## NaLiB2N2H10 (P-1)
r²SCAN results
elastic constant (C45): -2.5 GPa
elastic constant (C46): -2.5 GPa
elastic constant (C56): 1.1 GPa

## Na2PtO3 (Fddd)
r²SCAN results
elastic constant (C44): 49.4 GPa
elastic constant (C55): 90.1 GPa
elastic constant (C66): 58.1 GPa

## Zn₇Ca₂F₁₈ (P1̄, No. 2)
r²SCAN results
elastic constant (C11): 123 GPa
elastic constant (C12): 58.3 GPa
elastic constant (C13): 39.5 GPa
elastic constant (C22): 111 GPa
elastic constant (C23): 53.1 GPa
elastic constant (C33): 81.3 GPa

## CuSi2P3 (Imm2)
r²SCAN results
elastic constant (C44): 84.8 GPa
elastic constant (C55): 79.3 GPa
elastic constant (C66): 41.2 GPa

## La2RuRh3Ge4 (P-4m2)
r²SCAN results
elastic constant (C11): 227 GPa
elastic constant (C12): 96.3 GPa
elastic constant (C13): 85.1 GPa
elastic constant (C33): 168 GPa
elastic constant (C44): 78.4 GPa
elastic constant (C66): 97.8 GPa

## CoMnSb (Fm3̄m, No. 225)
r²SCAN results
elastic constant (C11): 194 GPa
elastic constant (C12): 54.3 GPa
elastic constant (C44): 68.3 GPa

## Ca2LaYS4 (P2/m)
r²SCAN results
elastic constant (C46): 20.7 GPa

## ZnCu₂Ni₅ (I4/mmm, No. 139)
r²SCAN results
elastic constant (C11): 245 GPa
elastic constant (C12): 164 GPa
elastic constant (C13): 166 GPa
elastic constant (C33): 239 GPa
elastic constant (C44): 123 GPa
elastic constant (C66): 105 GPa

## potassium chromium trifluoride (C2/m, No. 12)
r2SCAN+U results
elastic constant (C46): -3.4 GPa

## NiY₂Si₂ (C2/m, No. 12)
r²SCAN results
elastic constant (C46): 7.9 GPa

## Y6Ni2N (P21/c)
r²SCAN results
elastic constant (C44): 36.0 GPa
elastic constant (C55): 24.3 GPa
elastic constant (C66): 25.1 GPa
elastic constant (C15): -1.9 GPa
elastic constant (C25): -1.3 GPa
elastic constant (C35): -3.3 GPa

## Al₇Ag₂Y₂La (R3̄m, No. 166)
r²SCAN results
elastic constant (C11): 169 GPa
elastic constant (C12): 44.5 GPa
elastic constant (C13): 50.9 GPa
elastic constant (C33): 171 GPa
elastic constant (C44): 64.5 GPa
elastic constant (C14): -3.1 GPa

## Pd4AuSn (C2/m)
r²SCAN results
elastic constant (C46): -2.8 GPa

## calcium selenite (P2₁/c, No. 14)
r2SCAN+rVV10 results
elastic constant (C44): 22.1 GPa
elastic constant (C55): 8.5 GPa
elastic constant (C66): 10.1 GPa
elastic constant (C15): -1.3 GPa
elastic constant (C25): -2.5 GPa
elastic constant (C35): -0.4 GPa

## PtS2Cl2 (C2/m)
r2SCAN+rVV10 results
elastic constant (C46): -9.1 GPa

## GaPtAgO₄ (Imma, No. 74)
r²SCAN results
elastic constant (C44): 64.8 GPa
elastic constant (C55): 40.7 GPa
elastic constant (C66): 30.1 GPa

## C₁₄H₁₃CoNO₇ (P1̄, No. 2)
r2SCAN+rVV10 results
elastic constant (C11): 32.4 GPa
elastic constant (C12): 13.4 GPa
elastic constant (C13): 22.2 GPa
elastic constant (C22): 32.1 GPa
elastic constant (C23): 5.8 GPa
elastic constant (C33): 56.1 GPa

## SnCuLa₃Se₇ (P6₃, No. 173)
r2SCAN+rVV10 results
elastic constant (C11): 97.3 GPa
elastic constant (C12): 31.8 GPa
elastic constant (C13): 42.2 GPa
elastic constant (C33): 69.8 GPa
elastic constant (C44): 29.2 GPa

## PdNiY₂O₆ (P2₁/c, No. 14)
r2SCAN+U results
elastic constant (C46): 3.6 GPa

## Ca₂BaP₂ (P3̄m1, No. 164)
r2SCAN+rVV10 results
elastic constant (C11): 76.8 GPa
elastic constant (C12): 34.4 GPa
elastic constant (C13): 29.0 GPa
elastic constant (C33): 58.9 GPa
elastic constant (C44): 33.9 GPa
elastic constant (C14): -2.8 GPa

## GaZn₃Zr₂ (Fmmm, No. 69)
r²SCAN results
elastic constant (C11): 180 GPa
elastic constant (C12): 75.7 GPa
elastic constant (C13): 77.4 GPa
elastic constant (C22): 237 GPa
elastic constant (C23): 55.6 GPa
elastic constant (C33): 228 GPa

## CrF4 (C2/c)
r2SCAN+U+rVV10 results
elastic constant (C46): -0.1 GPa

## C₇H₉NO (Pc, No. 7)
r2SCAN+rVV10 results
elastic constant (C11): 18.9 GPa
elastic constant (C12): 9.0 GPa
elastic constant (C13): 12.8 GPa
elastic constant (C22): 11.5 GPa
elastic constant (C23): 6.8 GPa
elastic constant (C33): 48.5 GPa

## Ga₄NiHo (Cmcm, No. 63)
r²SCAN results
elastic constant (C44): 45.7 GPa
elastic constant (C55): 70.9 GPa
elastic constant (C66): 50.7 GPa

## TiIrS4 (P2/m)
r2SCAN+rVV10 results
elastic constant (C46): 6.3 GPa

## AuMgO₂ (Cmmm, No. 65)
r²SCAN results
elastic constant (C11): 265 GPa
elastic constant (C12): 71.8 GPa
elastic constant (C13): 31.1 GPa
elastic constant (C22): 341 GPa
elastic constant (C23): 135 GPa
elastic constant (C33): 297 GPa

## Ba3(BO3)P (P63/mmc)
r²SCAN results
elastic constant (C11): 116 GPa
elastic constant (C12): 38.4 GPa
elastic constant (C13): 26.3 GPa
elastic constant (C33): 59.0 GPa
elastic constant (C44): 24.8 GPa

## PtBiTe (P3m1, No. 156)
r2SCAN+rVV10 results
elastic constant (C11): 100 GPa
elastic constant (C12): 48.1 GPa
elastic constant (C13): 43.6 GPa
elastic constant (C33): 65.1 GPa
elastic constant (C44): 18.3 GPa
elastic constant (C14): -10.2 GPa

## WSn₂O₅ (P2₁/c, No. 14)
r2SCAN+rVV10 results
elastic constant (C44): 18.4 GPa
elastic constant (C55): 26.3 GPa
elastic constant (C66): 5.0 GPa
elastic constant (C15): -10.1 GPa
elastic constant (C25): -5.3 GPa
elastic constant (C35): -12.0 GPa

## Ba5Si6 (Cmmm)
r²SCAN results
elastic constant (C11): 81.8 GPa
elastic constant (C12): 17.3 GPa
elastic constant (C13): 22.3 GPa
elastic constant (C22): 69.5 GPa
elastic constant (C23): 26.2 GPa
elastic constant (C33): 79.2 GPa

## monoclinic potassium hexabromostannate
r2SCAN+rVV10 results
elastic constant (C44): 10.1 GPa
elastic constant (C55): 9.2 GPa
elastic constant (C66): 4.6 GPa
elastic constant (C15): 0.9 GPa
elastic constant (C25): 0.1 GPa
elastic constant (C35): -1.2 GPa

## Ga₃Ag₄Mg (C2/m, No. 12)
r²SCAN results
elastic constant (C11): 140 GPa
elastic constant (C12): 60.4 GPa
elastic constant (C13): 56.4 GPa
elastic constant (C22): 98.3 GPa
elastic constant (C23): 68.5 GPa
elastic constant (C33): 126 GPa